According to ωB97M-V//ωB97X-D3(BJ), the homogeneous gas reaction in which HfH2I2 and BH3 swap ligands to yield HfH3I and BH2I (remark: not checked against measurements) has a ΔH of reaction at 298 K of 125.8 kJ mol⁻¹, a Gibbs free energy of reaction at 100 °C and 1 bar of 120.4 kJ mol⁻¹, a Gibbs free energy of reaction at 200 °C and 1 bar of 118.6 kJ mol⁻¹, a Gibbs free energy of reaction at 300 °C and 1 bar of 116.6 kJ mol⁻¹ and a Gibbs free energy of reaction at 400 °C and 1 bar of 114.6 kJ mol⁻¹.
At the PW6B95-D3(BJ)//ωB97X-D3(BJ) level, the abstraction reaction MoOCl3 + SiCl3 → MoOCl2 + SiCl4 in the gas phase (remark: the same calculation in ωB97M-V missed its lab check on transition metals' reaction enthalpies) shows a ΔH of reaction at 298 K of -122.3 kJ mol⁻¹.
At the CCSD(T)//ωB97X-D3(BJ) level, the insertion channel of the gas-phase SiF2 + HfI4 reaction leading to Hf(SiF2I)I3 (remark: the same calculation in ωB97M-V missed its lab check on transition metals' reaction enthalpies; the bond is only partly broken in the product) shows a ΔH of reaction at 298 K of -38.1 kJ mol⁻¹.
According to ωB97M-V//ωB97X-D3(BJ), Pt(CH3)2(cod)(g) + TiCl4(g) → Pt(CH3)(cod)Cl(g) + Ti(CH3)Cl3(g) (cod: 1,5-cyclooctadiene) (remark: not checked against measurements) has a ΔH of reaction at 298 K of 26.0 kJ mol⁻¹, a Gibbs free energy of reaction at 100 °C and 1 bar of 17.8 kJ mol⁻¹, a Gibbs free energy of reaction at 200 °C and 1 bar of 15.6 kJ mol⁻¹, a Gibbs free energy of reaction at 300 °C and 1 bar of 13.4 kJ mol⁻¹ and a Gibbs free energy of reaction at 400 °C and 1 bar of 11.1 kJ mol⁻¹.
At the CCSD(T)//ωB97X-D3(BJ) level, the gas-phase ligand exchange AlH(CH3)2 + Si(CH3)3(N(CH3)2) → Al(N(CH3)2)(CH3)2 + SiH(CH3)3 (remark: not checked against measurements) shows a ΔH of reaction at 298 K of -41.5 kJ mol⁻¹.
At the PBE0-D3(BJ)//ωB97X-D3(BJ) level, the gas-phase reaction Si(CH3)3(NH2) + NH3 → Si(CH3)2(NH2)2 + CH4 shows a ΔH of reaction at 298 K of -63.0 kJ mol⁻¹.
At the PBE0-D3(BJ)//ωB97X-D3(BJ) level, the gas-phase protolysis GaF3 + CH3CH2OH → Ga(CH3CH2O)F2 + HF shows a ΔH of reaction at 298 K of 13.9 kJ mol⁻¹.
According to ωB97M-V//ωB97X-D3(BJ), the vapour-phase ligand metathesis SiH2(CH3)(N(CH3)2) + BH3 → SiH3N(CH3)2 + BH2CH3 (remark: not checked against measurements) has a ΔH of reaction at 298 K of -8.9 kJ mol⁻¹, a Gibbs free energy of reaction at 100 °C and 1 bar of -18.8 kJ mol⁻¹, a Gibbs free energy of reaction at 200 °C and 1 bar of -21.8 kJ mol⁻¹, a Gibbs free energy of reaction at 300 °C and 1 bar of -24.8 kJ mol⁻¹ and a Gibbs free energy of reaction at 400 °C and 1 bar of -27.8 kJ mol⁻¹.